Calculated properties

Ba3Sn2 in #96 by r2SCAN+rVV10 → enthalpy of formation -0.83 eV/atom
Pt5Be3 in #123 by r2SCAN → enthalpy of formation -0.65 eV/atom
Y15Ag16SbSe32 in #1 by PBEsol → enthalpy of formation -1.15 eV/atom
ZnTiTa2O8 in P2 by r2SCAN → enthalpy of formation -2.91 eV/atom